Crystal	Space group	Case	Functional	Remark	Result
CS2	No. 136	-	optB88-vdW	-	average volume per atom 26.2 A^3/atom
intermetallic Pd4Ag	No. 166	+2% [11-20] uniaxial strain	r²SCAN	-	lattice parameter c 34.27 angstrom; crystallographic density Dx 11.47 g/cc; average nearest-neighbor distance 2.766 angstrom; shortest Pd–neighbor distance in the first coordination shell 2.762 angstrom; longest Pd bond length in the first coordination shell 2.842 angstrom; average transverse strain -0.744 %
Ni4AuIn	C2/m	-	PBEsol	-	density of electronic states g(E) within roughly 0.2 eV on either side of the Fermi level 1.238 states/eV per atom
osmium fluoride (OsF6)	No. 148	-	r²SCAN	-	magnetic moment 0.29 μB per atom
intermetallic RuCo3Ni3	No. 160	(0001) biaxial strain, ε = +1.5%	r²SCAN	-	magnetic moment 1.24 μB per atom
ThRhSb	F-43m	-	MACE-MPA-0 (machine-learned potential)	-	E_form -1.07 eV atom⁻¹
BeCdSiO4	No. 82	-	SevenNet-0+D3(BJ) (machine-learned potential)	without LO-TO splitting	maximum zone-center phonon frequency (no LO-TO splitting) 892 1/cm
aluminum molybdenum oxide (Al6MoO12)	No. 148	-	MS1	doubtful	orientationally averaged effective hole mass (harmonic average) 1.018 mₑ
Pb2MgSnS4	Pmm2	-	HSE06	doubtful: it includes the strain energy of another functional's geometry	E_form -0.68 eV atom⁻¹
BeMgHgSe3	Cm	-	B3LYP	-	calculated energy band gap 2.49 eV
C6H3F3	No. 15	-	r2SCAN+D3(BJ)	-	CBM effective mass 3.04 mₑ
Mo2AsN	No. 25	-	OFR2	-	average volume per atom 13.1 A^3/atom
CsCl-type CoSi	-	magnetic moments reversed on every other (001) plane	HSE06	-	calculated energy band gap 0.00 eV
potassium strontium mercury antimonide (KSrHgSb)	No. 215	-	LDA	-	orientationally averaged effective hole mass (harmonic average) 0.283 mₑ
calcium iridium iron phosphide (CaIrFeP2)	No. 119	-	r²SCAN	-	elastic modulus C33 118.3 GPa; elastic modulus C44 91.95 GPa; isotropic Poisson ratio (VRH) 0.196; longitudinal wave speed cL in a polycrystal 5.571 km/s; polycrystalline shear wave velocity 3.425 km/s; Debye temperature (elastic) 455.1 K
AgHoO2	R-3m	on the lattice of NaHoO2	PBEsol	-	largest local magnetic moment (spin contribution) 3.822 Bohr magnetons
intermetallic PdAu	No. 166	(11-20) biaxial strain, ε = +1.5%	r²SCAN	-	strain perpendicular to the (11-20) plane -1.528 %
iron gallium germanide (Fe5GaGe2)	No. 139	-	PET-OMat-S (machine-learned potential)	-	wavenumber of the lowest-lying optical phonon at the Brillouin zone centre (negative if imaginary) 100.8 1/cm
YAg5	C2/m	-	HISS+SOC	-	calculated energy band gap 0.00 eV
B4P3Sb	Amm2	-	r²SCAN	-	bulk elastic modulus 147 GPa
C2F6Hg2O6S2	No. 2	under 1.5 GPa pressure	HSE06+D3(BJ)	-	wavenumber of the lowest-lying optical phonon at the Brillouin zone centre (negative if imaginary) 41.11 1/cm
AgFeClBr3	No. 1	-	PBEsol	doubtful	CBM effective mass 4.69 mₑ
ordered MgS0.25Se0.75	No. 38	-	PET-OMAD-S (machine-learned potential)	-	average volume per atom 25.2 A^3/atom
ordered PbCd2Se1.5Te1.5	No. 8	under 1.5 GPa pressure	r2SCAN-L	-	orientationally averaged effective hole mass (harmonic average) 0.757 mₑ